mTASK run on Ca2LaTaO6 (R-3), under biaxial strain of +0.8% in the (0001) plane finished: computed E_g (direct) = 5.672 eV
DFT (PBEsol) run on SrCuGa (P4/nmm) finished: ρ_calc = 5.382 g/cm3, average nearest-neighbor distance ⟨d_NN⟩ = 2.719 angstrom, cell length a = 4.369 angstrom, unit-cell parameter c = 7.143 angstrom, mean bond length between the Cu site and its 4 nearest neighbours = 2.496 angstrom